{"formula": "Ti5Mo3", "sg": "P4/mmm", "xc": "DFT-r2SCAN", "formation energy [eV atom⁻¹]": -0.04}
{"formula": "K2SrZn2S4", "sg": "C2/m", "xc": "DFT-HSE06", "formation energy [eV atom⁻¹]": -1.35}
{"formula": "RhPt3", "sg": "R-3m", "xc": "DFT-HSE06", "remark": "doubtful: it includes the strain energy of another functional's geometry", "formation energy [eV atom⁻¹]": 0.00}
{"formula": "Fe3NiGa12", "sg": "Amm2", "xc": "DFT (LDA)", "remark": "doubtful: it includes the strain energy of another functional's geometry", "formation energy [eV atom⁻¹]": -0.30}
{"formula": "K2PdCd2Cl8", "sg": "C2/m", "xc": "DFT-HSE06", "formation energy [eV atom⁻¹]": -1.34}
{"formula": "CaMgAgGa", "sg": "F-43m", "xc": "DFT (LDA)", "remark": "doubtful: it includes the strain energy of another functional's geometry", "formation energy [eV atom⁻¹]": -0.31}
{"formula": "FeRu3Al12", "sg": "Amm2", "xc": "DFT-PBEsol", "formation energy [eV atom⁻¹]": -0.42}
{"formula": "KRb3Ge2I8", "sg": "Amm2", "xc": "PET-MAD-S 1.6+D3(BJ) (machine-learned potential)", "formation energy [eV atom⁻¹]": -1.32}
{"formula": "Pb4Cd2Se5Te", "sg": "P-3m1", "xc": "DFT-PBEsol", "formation energy [eV atom⁻¹]": -0.48}
{"formula": "Ba2LaAcO4I2", "sg": "Amm2", "xc": "DFT-r2SCAN", "formation energy [eV atom⁻¹]": -3.14}
{"formula": "Al4InP2Sb3", "sg": "Imm2", "xc": "DFT-r2SCAN", "formation energy [eV atom⁻¹]": -0.36}
{"formula": "Y3Fe2B2N3", "sg": "I4/mmm", "xc": "DFT-HSE06", "remark": "doubtful: it includes the strain energy of another functional's geometry", "formation energy [eV atom⁻¹]": -1.11}
{"formula": "Ta3TiRu4", "sg": "Im-3m", "xc": "SevenNet-0 (machine-learned potential)", "formation energy [eV atom⁻¹]": -0.46}
{"formula": "CrMoAs2", "sg": "Pmc21", "xc": "DFT-r2SCAN", "formation energy [eV atom⁻¹]": -0.13}
{"formula": "V3CrSe8", "sg": "R-3m", "case": "sheet, number of layers: 1", "xc": "DFT-HSE06", "remark": "doubtful: it includes the strain energy of another functional's geometry", "formation energy [eV atom⁻¹]": -0.82}
{"formula": "Ga6AlInSe4S4", "sg": "Cm", "xc": "rev-vdW-DF2", "formation energy [eV atom⁻¹]": -0.66}
{"formula": "CaMg2Zn9", "sg": "C2/m", "xc": "PET-MAD-S 1.6 (machine-learned potential)", "formation energy [eV atom⁻¹]": -0.24}
{"formula": "ZrVGe", "sg": "I4/mmm", "xc": "DFT-PBEsol", "formation energy [eV atom⁻¹]": -0.73}
{"formula": "BaSrGeO4", "sg": "P21/m", "xc": "DFT (LDA)", "remark": "doubtful: it includes the strain energy of another functional's geometry", "formation energy [eV atom⁻¹]": -2.81}
{"formula": "Ga5AlP4As2", "sg": "Pm", "xc": "N12", "remark": "doubtful: it includes the strain energy of another functional's geometry", "formation energy [eV atom⁻¹]": -0.40}
{"formula": "Sr2Pd2Ga", "sg": "Fdd2", "xc": "PET-OMAD-S (machine-learned potential)", "formation energy [eV atom⁻¹]": -0.67}
{"formula": "Ti2NbCo", "sg": "P4/mmm", "xc": "DFT-r2SCAN", "formation energy [eV atom⁻¹]": -0.13}
{"formula": "Sc4CoRu3C8", "sg": "I-42m", "xc": "r²SCAN+rVV10", "formation energy [eV atom⁻¹]": -0.25}
{"formula": "HfZrNbS6", "sg": "P312", "case": "sheet, number of layers: 1", "xc": "DFT-r2SCAN", "remark": "doubtful: it includes the strain energy of another functional's geometry", "formation energy [eV atom⁻¹]": -1.55}
{"formula": "As7P", "sg": "P1", "xc": "r²SCAN+D3(BJ)", "formation energy [eV atom⁻¹]": 0.01}
{"formula": "Ti2NbMo5", "sg": "I4/mmm", "xc": "DFT-PBEsol", "formation energy [eV atom⁻¹]": -0.11}
{"formula": "Cu2Al2SSe3", "sg": "C2", "xc": "r²SCAN+rVV10", "remark": "doubtful: it includes the strain energy of another functional's geometry", "formation energy [eV atom⁻¹]": -0.80}
{"formula": "Mn2RuAl5", "sg": "Imm2", "xc": "DFT-r2SCAN", "remark": "doubtful: it includes the strain energy of another functional's geometry", "formation energy [eV atom⁻¹]": -0.37}
{"formula": "Pd5AuCu2", "sg": "I4/mmm", "xc": "DFT-PBEsol", "formation energy [eV atom⁻¹]": -0.06}
{"formula": "CaY2O4", "sg": "Cmcm", "xc": "DFT-PBEsol", "formation energy [eV atom⁻¹]": -3.45}
{"formula": "ScZr4In5", "sg": "P4/mmm", "xc": "PET-OMat-S (machine-learned potential)", "formation energy [eV atom⁻¹]": -0.35}
{"formula": "Bi2Si3S9", "sg": "P63/m", "xc": "DFT-HSE06", "formation energy [eV atom⁻¹]": -0.47}